Compound & System & Functional & Remark & Activation barrier (from the adsorbed state) [eV] & Transition-state energy (relative to the separated reactants) [eV] \\
\hline
(101) surface of α-cristobalite SiO2 with 4.9 single Si-OH groups per nm² & reaction O-H* + MoOCl4 → O-MoOCl3* + HCl, 1.63 nm² supercell & optB88-vdW//r²SCAN+rVV10 & r2SCAN+rVV10 missed its lab check on barriers; a lower path may exist & 0.77 & -0.21 \\